First-principles data

We ran DFT-LDA on MgZnSiAl2 in #107 and found that its mean density of states in a window of roughly ±0.2 eV centred on EF is 0.309 states/eV per atom.
We ran DFT-LDA on ScFeLa2Se6 in #225 (at 1 GPa) and found that its calculated band gap is 0.00 eV.
We ran PBE0@PBE on LaSO in #64 (-1.2% biaxial strain in the (010) plane) and found that its calculated lowest direct bandgap is 4.021 eV.
We ran r2SCAN meta-GGA on WSn3N6 in #36 (remark: doubtful) and found that its hole effective mass (harmonic mean over directions) is 0.896 m_0.
When WSr3O6 in #12 is calculated with CAM-B3LYP, the absorption edge at α = 10 μm⁻¹ is 8.048 eV, the reflectivity R(λ = 589 nm) is 8.242 %, the real refractive index (589 nm) is 1.805, the imaginary refractive index (589 nm) is 0.000, the real refractive index (193 nm) is 2.047 and the imaginary refractive index (193 nm) is 0.000.
We ran r2SCAN meta-GGA on Al13P2 in #166 and found that its ΔEf is 0.14 eV per atom.
When HRhS2 in #31 (-0.8% biaxial strain in the (010) plane) is calculated with HSE06+D3, the calculated band gap is 1.47 eV.
When W2TaS6 in #8 is calculated with r²SCAN+D3(BJ), the min. Ta–1NN distance is 2.436 angstrom and the longest Ta bond length in the first coordination shell is 2.467 angstrom.
We ran r2SCAN meta-GGA on PtGaAlTl6O8 in #216 (remark: doubtful) and found that its hole effective mass (harmonic mean over directions) is 1.573 m_0.
When Ni2MnNb in #139 (on the lattice of MoMnNi2) is calculated with r2SCAN meta-GGA, the mean density of states in a window of roughly ±0.2 eV centred on EF is 0.592 states/eV per atom, the average Fermi velocity is 4.194 10⁵ m/s, the spin polarization ratio near the Fermi energy is -49.64 %, the GH is 90.64 GPa, the VRH-averaged elastic modulus E is 238.7 GPa and the elastic stiffness constant C11 is 266.6 GPa.
We ran MACE-MPA-0 (machine-learned potential) on Cr3WTa4N4 in #38 (remark: without LO-TO splitting) and found that its top zone-centre optical mode is 487 cm-1.
When TiSn3SSe7 in Pm (-0.8% biaxial strain in the (001) plane) is calculated with MGGAC, the median optical transition energy is 4.353 eV.
When ZnCd2PbSe4 in #1 (Cm order with 54% unlike pairs) is calculated with HSE06 hybrid DFT, the density ρ is 5.997 g/cm3 and the average nearest-neighbor distance is 2.583 angstrom.
We ran PET-OMat-S (machine-learned potential) on AlCuAg2Sc4 in #166 and found that its minimum optical phonon frequency ω_min at the Γ point (imaginary modes negative) is 66.52 cm-1.
We ran DD-RSH-CAM on C8H12S4 in #2 (at 1 GPa) and found that its calculated lowest direct bandgap is 4.103 eV.
When SnIn3Ag12 in #123 is calculated with r²SCAN+rVV10, the mean density of states in a window of roughly ±0.4 eV centred on EF is 0.282 states/eV per atom.